We ran r2SCAN+rVV10 on triclinic CsInSb₃As (No. 1) and found that its shear modulus is 11 GPa and its modulus of elasticity in tension is 27 GPa.